Calculations on WScN₃ (C2/m, #12) with hybrid DFT (HSE06) yield a mean distance from the Sc site to its 7 nearest neighbours of 2.301 Å.